| Formula | Space group | Case | Theory | Remark | ΔH$_{f}$ [eV/atom] |
|---|---|---|---|---|---|
| AgAu$_{2}$RhMg$_{4}$ | R-3m | - | r2SCAN+SOC | doubtful: it includes the strain energy of another functional's geometry | -0.50 |
| Ni$_{2}$Zr$_{5}$ | C2/c | - | DFT (r2SCAN) | - | -0.21 |
| WNb$_{2}$TaC$_{4}$ | R3m | - | hybrid DFT (HSE06) | doubtful: it includes the strain energy of another functional's geometry | -0.46 |
| Zr2FePtSb2 | No. 122 | - | MACE-MPA-0 (machine-learned potential) | - | -0.76 |
| Sc5PtAu4 | P4/mmm | - | r2SCAN+SOC | doubtful: it includes the strain energy of another functional's geometry | -0.98 |
| PdMgF$_{6}$ | R-3 | - | r2SCAN+D3(BJ)-ATM | - | -2.37 |
| AgPd$_{2}$Ti$_{2}$ | P4/mbm | - | OFR2 | doubtful: it includes the strain energy of another functional's geometry | -0.38 |
| Al$_{5}$B$_{2}$N$_{7}$ | R3m | - | DFT (LDA) | doubtful: it includes the strain energy of another functional's geometry | -1.41 |
| Ni9AgAu2C3 | P-3m1 | - | SevenNet-0 (machine-learned potential) | - | 0.06 |
| InAuSc | P-62m | - | hybrid DFT (HSE06) | doubtful: it includes the strain energy of another functional's geometry | -0.74 |
| ordered PtTe$_{0.125}$Se$_{0.875}$ | R3m | - | rev-vdW-DF2 | - | -0.27 |
| NbTiSi$_{4}$ | C2/m | - | DFT (PBEsol) | - | -0.59 |
| ordered Ba$_{2}$PdTe$_{0.5}$S$_{0.5}$ | Imma | - | DFT (PBEsol) | - | -1.05 |
| ordered Cs$_{1.5}$Rb$_{0.5}$TlCl$_{5}$ | Pmm2 | - | PET-MAD-S 1.6 (machine-learned potential) | - | -1.64 |
| Zn$_{2}$Sr$_{4}$LaBa$_{3}$ | Amm2 | - | DFT (r2SCAN) | - | -0.06 |
| ordered In$_{0.5}$Al$_{0.5}$P$_{0.5}$As$_{0.5}$ | Cm | - | DFT (r2SCAN) | - | -0.52 |
| Zn$_{7}$Ru$_{9}$Sb$_{8}$ | Fm-3m | - | DFT (LDA) | doubtful: it includes the strain energy of another functional's geometry | -0.12 |
| MgFe6P4 | P-6m2 | - | DFT (PBEsol) | - | -0.66 |
| HfAuCuZn | F-43m | - | PET-OMat-S (machine-learned potential) | - | -0.32 |
| Ni$_{3}$Cu$_{2}$Pt$_{2}$Rh | C2/m | - | hybrid DFT (HSE06) | doubtful: it includes the strain energy of another functional's geometry | 0.01 |
| Cr$_{2}$Ta$_{2}$O$_{11}$ | R-3m | two-dimensional (2D) nanosheet, 1 ML | r2SCAN+D3(BJ) | - | -2.32 |
| BaCuZn2 | R-3m | - | SOGGA | doubtful: it includes the strain energy of another functional's geometry | -0.10 |
| Ca$_{5}$SrO$_{6}$ | C2/m | - | SCAN | doubtful: it includes the strain energy of another functional's geometry | -3.23 |
| InIrNb | P-62m | - | DFT (PBEsol) | - | -0.29 |